We ran PBEsol on MoW4Ge3Si7 (space group #8) and found that its average of the 10 shortest interatomic distances from the Mo site is 2.636 Å.